DFT results

| formula | symmetry | theory | result |
|---|---|---|---|
| C35H27N3O2 | C2 | r²SCAN+rVV10 | carbon 2p occupation number per atom 2.8; occupied C 2p band center relative to the valence band maximum -4.27 eV; hydrogen 1s occupation number per atom 0.7; occupied H 1s band center relative to the valence band maximum -5.16 eV; oxygen 2p occupation number per atom 4.3; occupied O 2p band center relative to the valence band maximum -4.44 eV |
| YFeGe2 | Pnma | DFT-r2SCAN | germanium 4p occupation number per atom 3.0; occupied Ge 4p band center relative to the Fermi level -3.71 eV |